Crystal, Space group, Theory, Bulk modulus [GPa]
tetragonal CuPt4, I4/m, HISS, 245
W6Pb2GeP3, Cmm2, PET-OMAD-S (machine-learned potential), 133
triclinic ZrTeSe2S2, P-1, PET-MAD-S 1.6+D3(BJ) (machine-learned potential), 30
monoclinic HfAlScMgN4, P2/m, PET-OMAD-S (machine-learned potential), 216
CoRh2Ir, I-4m2, DFT (PBEsol), 284
tetragonal NiNa2Sr2O2Se2, I4/mmm, DFT (PBEsol), 63
orthorhombic NbTa2N3, Amm2, SevenNet-0 (machine-learned potential), 331
tetragonal CuSrBaO2Se, I4/mmm, DFT (PBEsol), 69
Cs2SN2, R-3m, BEEF-vdW, 13
hexagonal NiSr, P63/mmc, DFT (PBEsol), 46
cubic WV4Nb, F-43m, HSE06 hybrid DFT, 242
tetragonal PbS2, I4/mcm, DFT (PBEsol), 60